{"compound": "monoclinic HfO2", "space_group": "P21/c, no. 14", "system": "indium-on-hafnium substitution", "method": "DD-RSH-CAM", "remark": "this charge state isn't settled", "r_min(In–O), charge state q = +3 [angstrom]": 2.00, "off-center distance of the In dopant, charge state +3 [angstrom]": 0.73}
{"compound": "α-cristobalite SiO2(101) with 4.9 Q3 silanols (single Si-OH) per nm²", "system": "reaction O-Hf(C5H5)(NMe2)2* + MeOH → O-Hf(C5H5)(NMe2)(OMe)* + HNMe2 (co-reactant's ligand exchange; following O-H* + HfCp(NMe2)3 → O-Hf(C5H5)(NMe2)2* + HNMe2; the grafted Hf is bonded to one O of the surface), 1.63 nm² cell", "method": "transition-state theory on ωB97M-V//r²SCAN+rVV10", "remark": "r2SCAN+rVV10 missed its lab check on barriers; a higher saddle may lie on the way; a lower path may exist", "log10(rate/s⁻¹) per free site from the gas at 1 Torr, 100 °C": 4.2, "log10(rate/s⁻¹) per free site from the gas at 1 Torr, 200 °C": 3.6, "log10(rate/s⁻¹) per free site from the gas at 1 Torr, 300 °C": 3.2, "log10(rate/s⁻¹) per free site from the gas at 1 Torr, 400 °C": 2.9, "log10[k(100 °C)/s⁻¹], starting from the adsorbed state": 6.5, "log10[k(200 °C)/s⁻¹], starting from the adsorbed state": 7.9}